{"formula": "GaAlO3", "sg": "R3c", "case": "(11-20) surface, 9.8 Å film", "xc": "PET-OMAD-S (machine-learned potential)", "surface energy [J/m2]": 1.75}
{"formula": "YHfZrTi", "sg": "Cm", "xc": "AM05", "volume [Å³/atom]": 22.6}
{"formula": "RuNi₆Al₇", "sg": "P4/mmm", "xc": "PBE", "density of states within about 0.4 eV of the Fermi level [states/eV per atom]": 0.449}
{"formula": "zinc-blende ZnS", "sg": "F-43m", "case": "Cl substituting for S, 1 in 16", "xc": "r2SCAN", "lattice constant a [Å]": 5.434, "mean distance from the doped site to its 4 nearest neighbours [Å]": 2.570, "change in volume per atom [%]": 2.643}
{"formula": "In2AlGa2As5", "sg": "P1", "xc": "PBE", "remark": "doubtful: it includes the strain energy of another functional's geometry", "formation energy [eV/atom]": -0.32}
{"formula": "orthorhombic CoTe2", "sg": "Pnnm", "case": "(010) surface, 6.3 Å film", "xc": "PBE", "remark": "doubtful", "net magnetic moment [μB/atom]": 0.27}
{"formula": "GeBiSbTe4", "sg": "R3m", "case": "neutral Te-on-Bi antisite, 28-atom cell, from the pure elements", "xc": "LDA", "remark": "doubtful: it includes the strain energy of another functional's geometry", "formation energy [eV]": 1.08}
{"formula": "Rb₂TeBrCl₅", "sg": "I4mm", "xc": "MACE-MPA-0 (machine-learned potential)", "highest zone-centre vibration of the computed cell [cm⁻¹]": 259.0}
{"formula": "TiSnS₄", "sg": "P2/m", "case": "Ga(Sn), 1 in 4", "xc": "PBE+D3(BJ)", "density of states within about 0.4 eV of the Fermi level [states/eV per atom]": 0.237}
{"formula": "Ge₂SnSiO₈", "sg": "Immm", "xc": "rigid-ion Morse (force field)", "transverse speed of sound in a polycrystal [km/s]": 4.862, "elastic Debye temperature [K]": 752.5}
{"formula": "TaSi₃C₂Ge₂", "sg": "Pm", "case": "neutral Cuᵢ, 32-atom cell", "xc": "PBEsol", "density of states within about 0.4 eV of the Fermi level [states/eV per atom]": 0.234}
{"formula": "Ti₂Nb₅", "sg": "C2/m", "xc": "PBE", "shortest distance between two atoms [Å]": 2.783}
{"formula": "TaNbCN", "sg": "P3m1", "case": "(11-20) surface, 4.5 Å film", "xc": "LDA", "work function [eV]": 3.84}
{"formula": "YScN₂", "sg": "P3m1", "case": "Al(Sc) (site 3 of 3), 1 in 9", "xc": "PBE", "lattice constant a [Å]": 3.326, "lattice constant c [Å]": 16.25, "mean distance from the doped site to its 6 nearest neighbours [Å]": 2.247, "change in volume per atom [%]": -1.131}
{"formula": "(001)-oriented KNaTe surface", "sg": "Pnma", "case": "14.1 Å film", "xc": "PBE0@PBE", "ionization energy [eV]": 4.48}
{"formula": "MoSeTe", "sg": "P3m1", "xc": "LDA", "volume [Å³/atom]": 22.1}
{"formula": "Ge₂COS", "sg": "Cc", "xc": "LAK", "remark": "doubtful: it includes the strain energy of another functional's geometry", "formation energy [eV/atom]": -0.25}
{"formula": "(112̄0)-oriented ordered Mg₀.₅Zn₀.₅O surface", "sg": "P3m1", "case": "6.5 Å film", "xc": "PBEsol", "calculated band gap [eV]": 2.22, "expt.": "Mg0.5Zn0.5O (alloy): band gap = 4.5 eV (film)"}
{"formula": "HfNb2TiO8", "sg": "Cmm2", "xc": "PBE", "lattice constant a [Å]": 6.797, "lattice constant b [Å]": 6.805, "lattice constant c [Å]": 6.200, "density [g/cm³]": 6.256, "mean distance to the nearest neighbour [Å]": 2.031, "mean distance from Nb to its 6 nearest neighbours [Å]": 2.037}
{"formula": "In2AlAs2Sb", "sg": "Imm2", "case": "(100) surface, 8.7 Å film", "xc": "PBE+D3", "electron affinity [eV]": 3.89}
{"formula": "ordered Sb₂Se₁.₅Te₁.₅", "sg": "C2/m", "case": "two-dimensional (2D) nanosheet, 2 layers", "xc": "r²SCAN+D3(BJ)", "ionization energy [eV]": 5.06}
{"formula": "RhF3", "sg": "R-3c", "case": "(11-20) surface, 4.9 Å film", "xc": "BLYP", "ionization energy [eV]": 6.74}
{"formula": "ordered Ge₀.₅Si₀.₅O₂", "sg": "C222₁", "xc": "MACE-MPA-0 (machine-learned potential)", "volume [Å³/atom]": 15.7}
{"formula": "In₄Al₃GaS₄Se₄", "sg": "Pm", "xc": "MACE-MPA-0+D3(BJ) (machine-learned potential)", "bulk modulus [GPa]": 30}
{"formula": "wurtzite InAs", "sg": "P63mc", "case": "(10-10) surface, 11.3 Å film", "xc": "PBE", "mean distance to the nearest neighbour [Å]": 2.646, "distance between the film's outermost nuclei [Å]": 9.447, "shortest distance between two atoms [Å]": 2.588}
{"formula": "MoSiO4", "sg": "Cmmm", "xc": "PET-OMat-S (machine-learned potential)", "volume [Å³/atom]": 9.9}
{"formula": "Co3Ge2SeS", "sg": "R3m", "xc": "PBE", "remark": "doubtful: it includes the strain energy of another functional's geometry", "energy of mixing from Co3Ge2Se2 and Co3Ge2S2 in the R-3m structure [meV/atom]": -0.747}
{"formula": "AlCl3", "sg": "C2/m", "case": "sheet, 2 layers", "xc": "HSE06@PBE", "ionization energy [eV]": 8.81}
{"formula": "La₂ThIr₃Cd₃", "sg": "Amm2", "xc": "PET-OMat-S (machine-learned potential)", "shear modulus (Hill average) [GPa]": 30.14, "Young's modulus (Hill average) [GPa]": 81.80, "highest zone-centre vibration of the computed cell [cm⁻¹]": 160.5, "energy of mixing from ThIrCd and LaIrCd in the P-62m structure [meV/atom]": -10.63, "Poisson's ratio (Hill average)": 0.357, "longitudinal speed of sound in a polycrystal [km/s]": 3.462}
{"formula": "ordered Al₀.₂Sc₀.₈N", "sg": "I4/m", "case": "C(N) (next to 2 Al and 4 Sc), 1 in 15", "xc": "r2SCAN", "substitution energy [eV]": 4.14}
{"formula": "Mo₂SSeTe₂", "sg": "P3m1", "xc": "PBE+D3(BJ)", "calculated gap between filled and empty levels [eV]": 0.192}
{"formula": "(110)-oriented ordered PbTe₀.₅S₀.₅ surface", "sg": "P4/mmm", "case": "9.5 Å film", "xc": "PBE", "surface energy [J/m2]": 0.16}